Computed values

compound; space group; functional; result
monoclinic Ag-Zn-Al compound Ag3Zn4Al2; C2/m; DFT (r2SCAN); "Ag 4d PDOS at EF (states/eV/Ag atom) 0.060; Zn 3d PDOS at EF (states/eV/Zn atom) 0.008; Al 3p PDOS at EF (states/eV/Al atom) 0.35"
L21 PrAg2In; -; DFT (r2SCAN); "Pr 5d PDOS at EF (states/eV/Pr atom) 0.67; Ag 4d PDOS at EF (states/eV/Ag atom) 0.041; In 5s PDOS at EF (states/eV/In atom) 0.014; In 5p PDOS at EF (states/eV/In atom) 0.39"
cubic cesium protactinium oxide (CsPa2O6); Fd-3m; DFT (r2SCAN); "Pa 6d PDOS at EF (states/eV/Pa atom) 0.015; Pa 5f PDOS at EF (states/eV/Pa atom) 0.22; O 2p PDOS at EF (states/eV/O atom) 0.72"
orthorhombic Fe-Pd-Pt compound Fe2Pd8Pt; Immm; DFT (r2SCAN); "Fe 3d PDOS at EF (states/eV/Fe atom) 0.47; Pd 4d PDOS at EF (states/eV/Pd atom) 0.38; Pt 5d PDOS at EF (states/eV/Pt atom) 0.82"